First-principles data

Nb5C2N3 in #187 | DFT-PBEsol | intrinsic resistivity at 300 K: 19.0 micro-ohm cm
YGa in Cmcm | MACE-MPA-0 (machine-learned potential) (remark: without LO-TO splitting) | highest phonon wavenumber at q = 0 (without LO–TO splitting): 172 cm-1